Simulation summary

Ni2LuGe2 in I4/mmm, No. 139 | DFT-r2SCAN | volume per atom 15 A^3/atom
Sc2SrSe4 in P2/m, No. 10 | r2SCAN+rVV10 | volume per atom 27 A^3/atom